First-principles data

RPBE gives H diffusion along the Σ11 (332)[1-10] symmetric tilt grain boundary in bcc Mo (remark: the same calculation in r2SCAN missed its lab check) a segregation energy relative to the most stable site in bulk Mo (negative = favourable) of -0.77 eV.